First-principles data

- non-crystalline Si₃N₄ with areal densities of 4.3 F and 4.3 NH per square nanometre, tricarbonyl(2,3-dimethylbutadiene)ruthenium adsorbed, 1.16 nm² cell: transition-state theory on optB88-vdW//r2SCAN+rVV10 (remark: not checked against measurements; one patch of a glass that a learned potential made; the slab has a lower form) Arrhenius desorption activation energy of the intact molecule at 250 °C 0.85 eV, log10(k_des/s⁻¹) for molecular desorption at 150 °C 7.8, log10(k_des/s⁻¹) for molecular desorption at 250 °C 9.7, log10(k_des/s⁻¹) for molecular desorption at 350 °C 11.0, log10(k_des/s⁻¹) for molecular desorption at 450 °C 12.0
- clean ruthenium (0001) surface, bis(acetylacetonato)dicarbonylruthenium adsorbed on a full inhibitor layer of bis(dimethylamino)dimethylsilane (bound by SiMe2(NMe2)2 → SiC6H17N2* + ½ H2; 1.9 per nm²), 1.57 nm² cell, gas at 10 Pa: transition-state theory on optB88-vdW//r2SCAN+rVV10 (remark: not checked against measurements; with estimated vibrations) log10(θ) at adsorption-desorption equilibrium for the intact molecule, 250 °C, reactions ignored -6.4
- AlN(0001) fully covered by NH₂ and NH₃ in a 3:1 ratio, one per top Al site, reaction N-H* + Si(nPr)(OMe)3 → N-Si(nPr)(OMe)2* + MeOH (Si(nPr)(OMe)3 = trimethoxy(propyl)silane), 1.00 nm² cell, gas at 10 Pa: transition-state theory on rev-vdW-DF2//r2SCAN+rVV10 (remark: this method missed its lab check on sticking probabilities; a higher saddle may lie on the way; an unconfirmed saddle; from a constrained structure, not a true saddle; the polar slab has an unscreened field) log10 of the site-normalized net reaction rate in s⁻¹ at 150 °C, with competing channels neglected -21.2, log10 of the site-normalized net reaction rate in s⁻¹ at 250 °C, with competing channels neglected -18.2, log10 of the site-normalized net reaction rate in s⁻¹ at 350 °C, with competing channels neglected -16.1, log10 of the site-normalized net reaction rate in s⁻¹ at 450 °C, with competing channels neglected -14.6
- amorphous HfO2 with 6.7 OH per nm², trimethylgallium adsorbed on a full inhibitor layer of aniline (bound by aniline + OH* → C6H6N* + H2O; 4.2 per nm²), 1.19 nm² cell, gas at 10 Pa: transition-state theory on rev-vdW-DF2//r2SCAN+rVV10 (remark: not checked against measurements; one patch of a glass that a learned potential made; with estimated vibrations) log10(θ) at adsorption-desorption equilibrium for the intact molecule, 250 °C, reactions ignored -8.5